Computed values

formula & space group & method & result \\
\hline
HgGeTe & Pnma & r2SCAN+rVV10 & shear modulus μ 17 GPa; E 44 GPa \\
InGeO2 & R-3m, no. 166 & r2SCAN meta-GGA & bulk modulus B 122 GPa \\
Fe8Al & R-3, no. 148 & r2SCAN meta-GGA & bulk modulus B 164 GPa \\
CuZn2GaS4 & I-4, no. 82 & HSE06 hybrid DFT & formation energy per atom -0.8 eV/atom \\
K2Te3 & Pnma & HSE06 hybrid DFT & theoretical direct gap Eg^dir 1.52 eV \\
Sc2AsSe & R-3m & r2SCAN meta-GGA & E_surf for the lowest-energy termination of the most easily formed face 0.65 J/m2; Φ (lowest-energy face, lowest-energy termination) 3.26 eV \\
Mn3CoSi4 & R3, no. 146 & r2SCAN+rVV10 & density 6.11 g/cc; decomposition energy (negative if stable) 34 meV per atom; energy of cohesion 4.70 eV/atom; DOS at the Fermi level 0.37 per eV per atom \\
Co2(AsO4)(OH) & Pnnm, no. 58 & r2SCAN+U & magnetic moment per atom 0.0 μ_B/atom \\
BaZn2O3(010) surface & Cmc21, no. 36 & r2SCAN meta-GGA & E_vac − E_VBM 4.8 eV \\
BaTa2O6(10-11) surface & P-31m, no. 162 & RPBE & E_ads(H) from RPBE 1.39 eV \\
ThHf4N6 & Cmcm, no. 63 & r2SCAN meta-GGA & formation energy per atom -1.9 eV/atom \\
BaYCl5(041) surface & C2/c, no. 15 & r2SCAN meta-GGA & γ_surf 0.3 J/m2 \\